Calculations on the (010) surface of Cs8In2O7 in P21/c with DFT-r2SCAN yield an ionization potential of 2.52 eV.
With r2SCAN+rVV10, we obtain for the (100) surface plane of TiGeTe$_{6}$ in C2/m an ionization potential of 4.91 eV.
Calculations on the (0001) surface plane of Bi$_{2}$Sn$_{3}$Te$_{6}$ (bismuth tin telluride) in R$\bar{3}$m with DFT-r2SCAN yield an ionization potential of 4.85 eV.
With DFT-r2SCAN, we obtain for the (101) surface plane of yttrium borate in Pnma an ionization potential of 6.40 eV.
With r2SCAN+rVV10, we obtain for the (10$\bar{1}$0) surface plane of Na$_{3}$Ca$_{3}$AlSb$_{4}$ (sodium calcium aluminum antimonide) in P6$_{3}$mc an ionization potential of 2.81 eV.
With r2SCAN+rVV10, we obtain for the (20$\bar{1}$) surface plane of Cu$_{2}$ZrTe$_{3}$ (copper zirconium telluride) in C2/m an ionization potential of 4.72 eV.
Calculations on the (110) surface plane of Cs$_{16}$SF$_{15}$ in Fm$\bar{3}$m with DFT-r2SCAN yield an ionization potential of 4.17 eV.
Calculations on the (110) surface plane of tetragonal silver indium selenide with r2SCAN+rVV10 yield an ionization potential of 5.85 eV.
Experiment gives the (110) surface of InSb (F-43m) an ionisation energy of 4.77 eV (single crystal, (110) face, photoelectric threshold). Calculations on the (110) surface of zinc-blende InSb in F-43m with r2SCAN+rVV10 yield an ionization potential of 4.73 eV.
With r2SCAN+rVV10, we obtain for the (001) surface plane of Ag$_{2}$HgSnS$_{4}$ (silver mercury tin sulfide) in I$\bar{4}$2m an ionization potential of 5.49 eV.
With DFT-r2SCAN, we obtain for the (010) surface of YRuO4 in Pc an ionization potential of 5.61 eV.
Calculations on the (102) surface of Cd4TeS3 in I-42m with DFT-r2SCAN yield an ionization potential of 5.98 eV.
Calculations on the (20-1) surface of BiIn2GaS6 in P21/m with r2SCAN+rVV10 yield an ionization potential of 5.83 eV.
With DFT-r2SCAN, we obtain for the (0001) surface plane of InGeTe$_{3}$ in P$\bar{3}$1m an ionization potential of 5.53 eV.
Calculations on the (010) surface plane of YAuTe$_{2}$ (yttrium gold telluride) in Cm with DFT-r2SCAN yield an ionization potential of 4.89 eV.
With DFT-r2SCAN, we obtain for the (010) surface plane of TmAuW$_{2}$O$_{8}$ (thulium gold tungsten oxide) in P2/c (remark: 4f levels left out) an ionization potential of 5.83 eV.